Simulation summary

Ti3Co4Sb3 (titanium cobalt antimonide) (Imm2), (010)-oriented surface by r2SCAN meta-GGA -> vacuum work function 4.3 eV
MgRhP (magnesium rhodium phosphide) (Pnma), (112)-oriented surface by r2SCAN meta-GGA -> vacuum work function 4.2 eV
HfZn intermetallic (Pm-3m), (110)-oriented surface by r2SCAN meta-GGA -> vacuum work function 4.3 eV
RhPdIn2 (Fm-3m), (211) surface by r2SCAN+rVV10 -> vacuum work function 4.5 eV
In2PbP2 (indium lead phosphide) (P63/mmc), (10-10)-oriented surface by r2SCAN+rVV10 -> vacuum work function 3.8 eV
LaOs2Ge2 (lanthanum osmium germanide) (I4/mmm), (001)-oriented surface by r2SCAN meta-GGA -> vacuum work function 2.3 eV
BiSnNb2S4 (R-3m), (0001) surface by r2SCAN+rVV10 -> vacuum work function 6.0 eV
cubic Laves phase Ir2Sr(331) slab by r2SCAN meta-GGA -> vacuum work function 3.0 eV
TiCoSi (titanium cobalt silicide) (Pnma), (101)-oriented surface by r2SCAN meta-GGA -> vacuum work function 3.9 eV
Ru2TiGe (Fm-3m), (110) surface by r2SCAN meta-GGA -> vacuum work function 4.4 eV
KSc2NbS4 (P2/c), (100) surface by r2SCAN meta-GGA -> vacuum work function 2.3 eV
TiWC2 (P63/mmc), (10-10) surface by r2SCAN meta-GGA -> vacuum work function 5.2 eV
TiSb2 (titanium antimonide) (Pnma), (210)-oriented surface by r2SCAN+rVV10 -> vacuum work function 4.5 eV
NaBa12Ag6 intermetallic (Im-3), (111)-oriented surface by r2SCAN meta-GGA -> vacuum work function 2.4 eV
Sc2SbS(102) slab (Pnma) by r2SCAN meta-GGA -> vacuum work function 3.5 eV
CaYSc4O8 (calcium yttrium scandium oxide) (Pmn21), (010)-oriented surface by r2SCAN meta-GGA -> vacuum work function 3.2 eV
Co3Al2Si (cobalt aluminum silicide) (P-3m1), (10-10)-oriented surface by r2SCAN meta-GGA -> vacuum work function 4.6 eV
YSi (yttrium silicide) (Fm-3m), (331)-oriented surface by r2SCAN+rVV10 -> vacuum work function 3.3 eV
NiTe3 (nickel telluride) (Pnnm), (101)-oriented surface, spin polarization neglected by r2SCAN+rVV10 -> vacuum work function 4.9 eV
Sr3Pb3Bi6Te16 (strontium lead bismuth telluride) (R-3m), (0001)-oriented surface by r2SCAN+rVV10 -> vacuum work function 5.9 eV
OsGe2 (osmium germanide) (Cmce), (101)-oriented surface by r2SCAN+rVV10 -> vacuum work function 4.8 eV
AlIr2O6 (aluminum iridium oxide) (C2/m), (10-1)-oriented surface by r2SCAN meta-GGA -> vacuum work function 6.2 eV
Sr3La2Pb3 intermetallic (P63/mcm), (0001)-oriented surface by r2SCAN meta-GGA -> vacuum work function 2.5 eV
Sc2RuGe2 (scandium ruthenium germanide) (C2/m), (20-1)-oriented surface by r2SCAN meta-GGA -> vacuum work function 3.4 eV
HfRh (Pm-3m), (210) surface by r2SCAN meta-GGA -> vacuum work function 3.8 eV
Ni2Rh2As5 (nickel rhodium arsenide) (P-6m2), (0001)-oriented surface, spin polarization neglected by r2SCAN meta-GGA -> vacuum work function 5.0 eV
Pd6Hg2B (palladium mercury boride) (Fm-3m), (111)-oriented surface by r2SCAN meta-GGA -> vacuum work function 4.7 eV
Zr3ScC3Br2(001) slab (P2/m) by DFT (PBEsol) -> vacuum work function 4.4 eV
Co3In6Te (cobalt indium telluride) (I4/mmm), (111)-oriented surface by r2SCAN meta-GGA -> vacuum work function 4.1 eV
Ba16Ga6O (barium gallium oxide) (C2), (101)-oriented surface by r2SCAN meta-GGA -> vacuum work function 2.1 eV
KSc5Ir4Ag2 intermetallic (P4/mmm), (001)-oriented surface by r2SCAN meta-GGA -> vacuum work function 2.5 eV
HfTa2ZnC2 (hafnium tantalum zinc carbide) (P63/mmc), (10-10)-oriented surface by r2SCAN meta-GGA -> vacuum work function 3.9 eV